Task: estimate the revPBE result for the (110) surface of Mn2ZnAl [P4/mmm] (5.8 Å film).
Answer: DOS within ~0.2 eV of EF 0.778 states/eV per atom, spin polarisation near the Fermi level -19.88 % and max. atomic spin moment ms 3.213 μB

Q: What does BLYP give for L12 FeNi3(111) surface (8.2 Å film)?
A: The DOS within ~0.2 eV of EF is 0.833 states/eV per atom, the spin polarisation near the Fermi level is -69.32 % and the max. atomic spin moment ms is 2.908 μB.

Q: What does PBE give for a (110)-oriented film of BiPb (about 12 Å thick ({100} on the underlying cubic axes), with Zn for the outermost Pb) (remark: doubtful)?
A: The DOS within ~0.2 eV of EF is 0.567 states/eV per atom.

Q: What does r2SCAN give for a (100)-oriented film of CoGeRuSi (about 14 Å thick (on the ordered crystal's own axes), with Pd for the outermost Ge)?
A: The DOS within ~0.2 eV of EF is 0.363 states/eV per atom, the spin polarisation near the Fermi level is -8.04 % and the max. atomic spin moment ms is 1.661 μB.

Q: What does PBEsol give for D022 TaAl3 [I4/mmm]?
A: The DOS within ~0.2 eV of EF is 0.157 states/eV per atom and the mean carrier speed at the Fermi energy is 3.499 10⁵ m/s.

Q: What does vdW-DF-C09 give for orthorhombic PW(100) surface (5.7 Å film)?
A: The DOS within ~0.2 eV of EF is 0.538 states/eV per atom.

Task: estimate the PBE result for tetragonal MoO2(001) surface (7.9 Å film) (remark: doubtful: the cells may differ in a second way, such as a distortion that only some of them made, so their differences needn't come from the stated change).
Answer: DOS within ~0.2 eV of EF 0.556 states/eV per atom and max. atomic spin moment ms 0.002 μB

Task: estimate the WC result for AgAuPt2(010) surface [C2/m, #12] (8.4 Å film).
Answer: DOS within ~0.2 eV of EF 0.762 states/eV per atom

Task: estimate the PBEsol result for HfZr(11-20) surface [P-6m2, #187] (4.8 Å film).
Answer: DOS within ~0.2 eV of EF 1.346 states/eV per atom

Task: estimate the PBE result for AgF6Li2(100) surface [P42/mnm, #136] (4.7 Å film).
Answer: DOS within ~0.2 eV of EF 0.625 states/eV per atom

Task: estimate the LDA result for a (10-10)-oriented film of Fe2Ni (about 10 Å thick ({211} on the underlying cubic axes)).
Answer: DOS within ~0.2 eV of EF 1.252 states/eV per atom, spin polarisation near the Fermi level -55.21 % and max. atomic spin moment ms 2.764 μB

Q: What does r2SCAN give for CHfN2Ti2(010) surface [Imm2, #44] (8.7 Å film)?
A: The DOS within ~0.2 eV of EF is 0.281 states/eV per atom.